First-principles data

HSE06 on r²SCAN geometries predicts that an In atom (bonded to 6 O; 2.77 Å from the defect) (the lower in coupling of 2 such) at interstitial H (charge -1; as a hydroxyl; nearest metals Zn at 2.4 Å, Zn at 2.6 Å, Ga at 2.7 Å, In at 2.8 Å and In at 2.8 Å) in amorphous In-Ga-Zn-O (In:Ga:Zn = 4:2:3) (remark: such values missed their lab check, which had only other elements; a learned potential made the glass; metals trap two of the electrons, and in HSE06 such forms are almost never as stable as charge +1) has an indium-115 quadrupolar coupling C_Q of -184 MHz.
r²SCAN on r²SCAN+rVV10 geometries gives a Si atom (bonded to 2 Cl, and to N of the surface) of intact adsorbed SiCl2 on β-Si$_3$N$_4$(0001) termination carrying 6.0 NH$_2$ + 6.0 NH per nm² (adsorption density 0.67 nm⁻²) (remark: at best metastable, as a reacted form is lower) an atoms-in-molecules (AIM) charge on Si in the ground state of 1.52 e, a Si Bader charge (core-hole state, incl. hole charge) of 1.42 e and an increase in the adsorbate's Bader electron population with the core hole (an overestimate of the charge transfer) of 0.37.
scalar-relativistic ωB97M-V predicts that an isolated system of one neutral rhenium atom and one neutral platinum atom (head-on impact, CM-frame energies, lowest electronic state obtained) (remark: not checked against measurements) has an apsis of the collision at 1000 eV of 0.772 Å and an apsis of the collision at 3000 eV of 0.586 Å.
HSE06 on r²SCAN geometries predicts that a Zn atom (neighbours O at 1.97, 2.02 and 2.07 Å; H at 1.66 Å; nearest metal Zn at 2.60 Å; 1.66 Å from the defect) at interstitial H (charge -1; as H on metal; nearest metals Zn at 1.7 Å, Zn at 1.7 Å, Zn at 2.9 Å, In at 2.9 Å and Zn at 3.1 Å) in amorphous ternary oxide containing indium and zinc in a mole ratio of 1 to 3 (remark: such values missed their lab check; a learned potential made the glass; usually not the lowest form at this charge) has a ⁶⁷Zn NMR quadrupolar coupling parameter C_Q of 16.9 MHz and a η$_Q$ of 0.50.